Q: What does ωB97M-V without VV10//ωB97X-D3(BJ) give for gaseous GeH(OMe)2 (name: hydridodimethoxogermanium) (remark: not checked against measurements)?
A: The static electronic polarizability (αxx + αyy + αzz)/3 is 10.3 Å^3.